Calculated properties

formula	space group	system	method	HSE06 electron effective mass along the lightest direction [m₀]	m_e* (HSE06, heaviest direction) [m₀]	assured HSE06 electron DOS effective mass [m₀]	N_v*K* (electrons, HSE06)	assured HSE06 conduction-band complexity factor	smallest HSE06-calculated vertical energy difference between the electron band and the next band near the CB edge [eV]
Ba6 P3 Sb1	I-42d	carriers: electrons	HSE06	0.31	0.84	0.44	0.8	0.8	0.34